Zr2Ta3Ge4(010) in P2_1/c, t_film = 13.9 Å by HSEsol => vacuum work function 3.7 eV
UFeSi(010) in Pnma, t_film = 5.8 Å by SOGGA => vacuum work function 4.0 eV
MnSnS4, neutral Mn vacancy in a sheet, 36-atom cell by PBEsol => vacuum work function 6.3 eV
Zr2Mo3Si4(010) in P2_1/c, t_film = 10.1 Å by r²SCAN => vacuum work function 3.7 eV
TaPd2(001) in I4/mmm, t_film = 16.7 Å by optPBE-vdW => vacuum work function 5.2 eV
NaLuO2(10-10) in R-3m, t_film = 4.8 Å by r²SCAN => vacuum work function 3.6 eV
MnSnSe4, sheet by LDA => vacuum work function 5.6 eV
Ca2MgAg3(10-10) in P-3m1, t_film = 13.0 Å by HSEsol => vacuum work function 3.3 eV